Computed values

Task: estimate the r2SCAN meta-GGA result for an Sn atom inserted into amorphous TiO2 (charge +4, mean over cells) (remark: a learned potential made the glass).
Answer: QTAIM charge of Sn at the start of migration 2.60 e, M_tot at the migration IS 0.0 Bohr magnetons, Sn nearest-neighbor distance before migration 2.00 Å and strain energy of the amorphous host at the initial state of the hop 6.13 eV

Task: estimate the r2SCAN meta-GGA result for Sn_Si in titanium monosilicide (Pnma).
Answer: Bader charge on Sn -0.95 e, local magnetic moment on Sn 0 Bohr magnetons, relaxation volume 10.9 Å^3, closest Sn-Si contact 2.56 Å and closest Sn-Ti contact 2.63 Å

Q: What does r2SCAN on r2SCAN+rVV10 geometries give for a surface Sn atom (bonded to 6 O, and to Zn of the adsorbate; 2.1 Å below the adsorbate-free surface's top heavy atom) beside the adsorbed product of the step O-H* + O-ZnEt* → (O)2Zn* + C2H6 (earlier: ZnEt2 binds at O-H and loses Et as C2H6) on hydroxylated rutile SnO2(110) with 4.7 terminal and 4.7 bridging OH per nm² (coverage 0.78 per nm²) (remark: the product may have lower forms)?
A: The Bader atomic charge q(Sn) in the electronic ground state is 2.53 e and the Bader charge on core-ionised Sn, counting the hole's positive charge is 2.85 e.

Task: estimate the r2SCAN meta-GGA result for vacancy-mediated migration of Sn in zirconium diboride (P6/mmm) (on Zr's site, paired with a vacancy of Zr).
Answer: QTAIM (Bader) net atomic charge of Sn at the saddle point 0.65 e, Sn magnetic moment at the saddle point 0 Bohr magnetons, transition-state relaxation volume 5.1 Å^3, shortest Sn–B separation in the transition-state geometry 2.41 Å and shortest Sn–Zr separation in the transition-state geometry 2.68 Å

Q: What does r2SCAN on r2SCAN+rVV10 geometries give for a Sn atom (in C5H14NOSn; bonded to O, C and N, and to 2 O of the surface) of the adsorbed product of the step O-Sn(iPr)(NMe2)2* + H2O → O-Sn(iPr)(NMe2)(OH)* + HNMe2 (earlier: Sn(iPr)(NMe2)3 binds at O-H and loses NMe2 as HNMe2) on amorphous InGaZnO4 with 6.9 OH per nm² (coverage 0.86 per nm²) (remark: one small patch, and a learned potential made the glass; the surface is metastable, as it has a lower form; the product may have lower forms)?
A: The Bader atomic charge q(Sn) in the electronic ground state is 2.13 e, the Bader charge on core-ionised Sn, counting the hole's positive charge is 2.34 e and the screening electrons gained by the adsorbate with the core hole (Bader count, which overstates charge transfer) is 0.32.

Q: What does r2SCAN meta-GGA give for Sn_C in niobium monocarbide (Fm-3m)?
A: The Bader charge on Sn is -0.52 e, the local magnetic moment on Sn is 0 Bohr magnetons, the relaxation volume is 19.2 Å^3, the closest Sn-Nb contact is 2.53 Å and the closest Sn-C contact is 3.18 Å.